First-principles data

* OH-terminated amorphous Ta$_2$O$_5$ (4.7 OH nm⁻²), reaction O-H* + HfCp2Cl2 → O-Hf(C5H5)Cl2* + CpH (HfCp2Cl2 = dichlorobis(cyclopentadienyl)hafnium), 1.27 nm² cell: optB88-vdW//r²SCAN+rVV10 (remark: not checked against measurements; one patch of a glass that a learned potential made; the slab has a lower form) reaction energy before product desorption, relative to the separated reactants -1.67 eV, ΔE$_r$ for non-interacting reactants going to non-interacting products -0.97 eV, by-product desorption energy 0.70 eV
* amorphous TiO2 with 4.1 OH per nm², reaction O-H* + Ru(PhEt)(Et-chd) → O-Ru(PhEt)(Et-chd·H)* (Ru(PhEt)(Et-chd) = (1-ethyl-1,4-cyclohexadiene)(ethylbenzene)ruthenium), 1.46 nm² cell: r²SCAN+rVV10 (remark: not checked against measurements; one patch of a glass that a learned potential made) reaction energy to the adsorbed products relative to the separated reactants (annealed surface) -1.58 eV
* amorphous Si$_3$N$_4$ bearing 4.3 fluorine atoms and 4.3 NH groups per square nanometer, reaction aniline → NHPh* + H* (by N-H scission, opening one of the surface's Si-N bonds), 1.16 nm² cell: ωB97M-V//r²SCAN+rVV10 (remark: not checked against measurements; its edge-sharing tetrahedra may be unusually reactive; one patch of a glass that a learned potential made; the slab has a lower form) reaction energy before product desorption, relative to the separated reactants -1.30 eV
* clean C54-TiSi$_2$(001), reaction MoCl5 → MoCl4* + Cl* at a full inhibitor layer of butylphosphonic acid (bound by BuPO3H2 → PC4H10O3* + H*; 3.8 per nm²), less one molecule per cell,, 1.57 nm² cell: rev-vdW-DF2//r²SCAN+rVV10 (remark: not checked against measurements; other bonds change too; the slab has a lower form) reaction energy before product desorption, relative to the separated reactants -3.15 eV
* reaction MoO(Cp)* → Mo(Cp)* + O* on Mo(321): RPBE//rev-vdW-DF2 (remark: this method puts whole depositions too far uphill) ΔE of reaction with adsorbates at infinite separation 0.17 eV
* bare Si(001)-2×1 surface, reaction SiCl2(g) → SiCl2* (addition to dangling bonds; the Si atom bridges the two sites) at neighbouring atoms of two dimers in one row (bare Si and bare Si), 2.36 nm² cell: HSE06-D3(BJ)//r²SCAN+rVV10 (remark: not checked against measurements; a state with two lone dangling bonds may have a lower, spin-polarized form) reaction energy ΔE, separated reactants → product -2.81 eV
* amorphous SiO2 with 4.1 OH per nm², reaction O-[C8H11O2Si]* + HfCp(NMe2)3 → O-Hf(C5H5)(NMe2)2* + [C8H11O2Si]NMe2 (HfCp(NMe2)3 = (cyclopentadienyl)tris(dimethylamido)hafnium) at a full inhibitor layer of trimethoxy(phenyl)silane (bound by SiPh(OMe)3 + H* → SiC8H11O2* + CH4O; 2.1 per nm²), less one molecule per cell,, 1.45 nm² cell: optB88-vdW//r²SCAN+rVV10 (remark: not checked against measurements; one patch of a glass that a learned potential made; the reference layer relaxed to a lower form; the slab has a lower form) reaction energy before product desorption, relative to the separated reactants -0.34 eV, ΔE$_r$ for non-interacting reactants going to non-interacting products 0.07 eV
* step in which adsorbed CH$_3$CH(CH$_3$)NC(CH$_3$)N and adsorbed O react to give adsorbed CH$_3$C(CH$_3$)NC(CH$_3$)N and adsorbed OH on Cu(111): RPBE//rev-vdW-DF2 (remark: not checked against measurements) ΔE of reaction with adsorbates at infinite separation -0.32 eV
* hydroxylated m-ZrO$_2$($\bar{1}$11) with 4.5 × 10¹⁴ bridging OH/cm², reaction [C2H3O2]* + MoCl5 → Cl* + [C2H3O2]MoCl4* at a full inhibitor layer of acetic acid (bound by AcOH + OH* → C2H3O2* + H2O; 4.5 per nm²), less one molecule per cell,, 1.33 nm² cell: optB88-vdW//r²SCAN+rVV10 (remark: not checked against measurements; in the adsorbed product the ligand only bridges to the surface) reaction energy before product desorption, relative to the separated reactants -1.21 eV
* Ge(100)-2×1:H, with a single H on every dimer atom, reaction Ge-H* + SiH3Me → Ge-SiH2Me* + H2 (SiH3Me = methylsilane), 1.28 nm² cell: HSE06-D3(BJ)//r²SCAN+rVV10 (remark: not checked against measurements; other bonds change too) reaction energy before product desorption, relative to the separated reactants -0.53 eV, ΔE$_r$ for non-interacting reactants going to non-interacting products -0.46 eV, by-product desorption energy 0.07 eV
* fluorinated monoclinic HfO2(-111), with 18.3 F per nm², ligand transfer F* + GaCl3 → Cl* + GaFCl2, which hands Cl to a top Hf atom (originally bonded to 5 F and 3 O), 1.31 nm² cell: r²SCAN+rVV10 (remark: not checked against measurements; other bonds change too; the starting site has a lower form; the surface is metastable, as it has a lower form) energy change of reaction, separated reactants to products after desorption 0.78 eV, energy of the adsorbed product state with respect to the separated reactants -0.57 eV, E$_{des}$ of the gaseous product 1.35 eV
* dissociation of adsorbed SiCl$_3$F into adsorbed SiCl$_3$ and an adsorbed F atom on Si-terminated PtSi(011) (axes b < a < c): rev-vdW-DF2 (remark: not checked against measurements) ΔE of reaction with adsorbates at infinite separation -1.28 eV
* CF(ads) → C(ads) + F(ads) on Rh(111): rev-vdW-DF2 (remark: not checked against measurements) ΔE of reaction with adsorbates at infinite separation 0.44 eV
* the reaction Al(CH3CH(CH2)CH3)3* + TiI4* → Al(CH3CH(CH2)CH3)3I* + TiI3* on Al-terminated Al3Ti(110): r²SCAN+rVV10//rev-vdW-DF2 (remark: this method puts whole depositions too far uphill; may include the slab's own magnetism) ΔE of reaction with adsorbates at infinite separation 0.13 eV
* bond scission of adsorbed CCHCO that gives CCHC* and O* on iridium (211): RPBE//rev-vdW-DF2 (remark: not checked against measurements) ΔE of reaction with adsorbates at infinite separation 0.10 eV
* clean (0001) surface of ruthenium, reaction [C6H6N]* + Ru(cymene)(chd) → [C6H6N]Ru(cymene)* + chd (Ru(cymene)(chd) = (1,3-cyclohexadiene)(p-cymene)ruthenium) at a full inhibitor layer of aniline (bound by aniline → C6H6N* + ½ H2; 1.9 per nm²), 1.57 nm² cell: optB88-vdW//r²SCAN+rVV10 (remark: not checked against measurements; a spectator ligand has slipped on or left its metal) ΔE$_r$ for non-interacting reactants going to non-interacting products -0.22 eV
* CH$_3$C(C)CH* fragmentation step giving CH$_3$CC* + CH* on an Al$_3$Sc(111) slab with an Al/Sc mixed termination: rev-vdW-DF2 (remark: not checked against measurements) ΔE of reaction with adsorbates at infinite separation 0.69 eV
* clean tungsten (110) surface, reaction Cl* + SiMe3* → SiMe3Cl (ligand's removal by a reducing agent's fragment; following SiMe3Cl → SiMe3* + Cl*; the grafted Si is bonded to three W of the surface), 1.13 nm² cell: r²SCAN+rVV10 (remark: not checked against measurements) reaction energy to the separated products 2.62 eV, reaction energy to the adsorbed products, before desorption 1.91 eV, product desorption energy 0.71 eV
* otherwise hydrogen-terminated 4H-SiC(0001) surface with steps one bilayer high, reaction F* + H* → HF(g) (recombinative desorption) at two neighbouring atoms of a step's edge (C-F and C-H), 2.62 nm² cell: rev-vdW-DF2//r²SCAN+rVV10 (remark: not checked against measurements; other bonds change too; the surface rearranged as it relaxed) reaction energy to the separated products 2.73 eV
* elementary step SiH$_2$SiH$_2$_ad → 2 SiH$_2$_ad on Si-terminated Mo$_3$Si(110): r²SCAN+rVV10//rev-vdW-DF2 (remark: not checked against measurements) ΔE of reaction with adsorbates at infinite separation -0.06 eV
* BPSG (Si$_{28}$B$_6$P$_4$O$_{75}$ model, Si:B:P = 14:3:2), reaction P-O + H2 → P-H + H-O of one molecule with one P-O bond, at one 1.56 Å bond picked as typical, with the attacked P bonded to 4 O, and the leaving O to 1 P and 1 Si at an angle of 147° to the bond: r²SCAN+rVV10 (remark: this method missed its lab check on reaction energies; the glass is a bond-switching model) energy of the product minus that of the free molecule plus the empty glass 0.18 eV
* H-covered InN(0001)-(2×2) surface with N adatoms, reaction H* + H* → H2(g) (recombinative desorption) at an adatom and the nearest rest atom (N-H and In-H), 1.30 nm² cell: rev-vdW-DF2//r²SCAN+rVV10 (remark: not checked against measurements) reaction energy to the adsorbed products, before desorption 2.24 eV
* dissociation of adsorbed C$_2$H$_5$ into adsorbed CH$_3$ and CH$_2$ on Si-terminated ZrSi$_2$(021) (lattice parameters c < a < b): optB88-vdW//rev-vdW-DF2 (remark: not checked against measurements) ΔE of reaction with adsorbates at infinite separation -0.13 eV
* a-SiBCN containing 8 at.% H (Si$_{28}$B$_{24}$N$_{54}$C$_8$H$_{10}$ cell), reaction Si-N + H2O → Si-OH + H-N of one molecule with one Si-N bond, at one 1.74 Å bond picked as typical, with the attacked Si bonded to 4 N, and the leaving N to 1 B and 2 Si at angles of 116° and 121° to the bond: r²SCAN+rVV10 (remark: this method missed its lab check on reaction energies; the glass is a bond-switching model; other bonds change too; this glass's gap and easiest reactions may be those of defects; the attacked bond doesn't fully break) energy of the product minus that of the free molecule plus the empty glass 0.66 eV
* the reaction C2H2* → CHC* + H* on N/Ti-terminated TiN(100): r²SCAN+rVV10//rev-vdW-DF2 (remark: not checked against measurements) ΔE of reaction with adsorbates at infinite separation 0.32 eV
* the reaction CH2CH* → CH2* + CH* on Pt(111): RPBE//rev-vdW-DF2 (remark: not checked against measurements) ΔE of reaction with adsorbates at infinite separation -0.03 eV
* reaction Hf(N(CH3)2)N* → Hf(N(CH3)2)* + N* on Hf/N-terminated HfN(100): optB88-vdW//rev-vdW-DF2 (remark: this method puts whole depositions too far uphill; the program warned about an electronic state) ΔE of reaction with adsorbates at infinite separation 2.71 eV
* the reaction cyclo[CH(SiH)CHCHCHCH]* → (Cp)* + SiH* on Sc/Si-terminated ScSi(010) (axes c < a < b): RPBE//rev-vdW-DF2 (remark: not checked against measurements; the program warned about an electronic state) ΔE of reaction with adsorbates at infinite separation -1.51 eV
* dissociation step *Al(CH₃)Cl₂ → *AlCl₂ + *CH₃ on the Al-terminated (001) facet of theta-phase CuAl₂: optB88-vdW//rev-vdW-DF2 (remark: this method puts whole depositions too far uphill) ΔE of reaction with adsorbates at infinite separation 0.17 eV
* amidinate ligand loss Al(Me-amd)(CH$_3$)* → Al(CH$_3$)* + Me-amd* on mixed Al/Ni-terminated NiAl(110), Me-amd: N,N'-dimethylacetamidinate: RPBE//rev-vdW-DF2 (remark: this method puts whole depositions too far uphill) ΔE of reaction with adsorbates at infinite separation 0.29 eV
* CH$_2$NCH$_2$* → CH$_2$NCH* + H* on the Si-terminated tetragonal MoSi$_2$(112) surface: RPBE//rev-vdW-DF2 (remark: not checked against measurements) ΔE of reaction with adsorbates at infinite separation 0.31 eV
* the reaction Al(C2H5)2* + TaF5* → Al(C2H5)2F* + TaF4* on Al-terminated Al3Ta(110): RPBE//rev-vdW-DF2 (remark: this method puts whole depositions too far uphill) ΔE of reaction with adsorbates at infinite separation -0.75 eV